Calculated properties

## LiF (space group Fm-3m), in shear on (111) along [11-2], other stresses relaxed
DFT-r2SCAN results
remark: past the first instability in r2SCAN
stiffness of the softest long-wavelength acoustic wave (at 21% shear strain): 12.7 GPa
stiffness of the softest long-wavelength acoustic wave (at 35% shear strain): -5.7 GPa

## Al₃Pd₂ (space group P3̄m1), D5₁₃ structure, (101̄1)[1̄21̄0] shear, all other stress components relaxed
DFT-r2SCAN results
remark: the indices depend on the axes' setting, which may be turned 180° about c from the usual one; past the first instability in r2SCAN
stiffness of the softest long-wavelength acoustic wave (at 24.5% shear strain): -12.9 GPa

## Si₂N₂O (space group Cmc2₁), sinoite structure, axes c < b < a, shear on (001) along [010], other stresses relaxed
DFT-r2SCAN results
stiffness of the softest long-wavelength acoustic wave (at 21% shear strain): 33.0 GPa

## GeTe (space group R3m), polar rhombohedral structure, in uniaxial strain normal to (11-20), lateral lattice held
DFT-r2SCAN results
stiffness of the softest long-wavelength acoustic wave (at 3% tensile strain): 6.9 GPa

## Zr (space group P63/mmc), in shear on (0001) along [1-100], other stresses relaxed
DFT-r2SCAN results
stiffness of the softest long-wavelength acoustic wave (at 15.8% shear strain): 7.9 GPa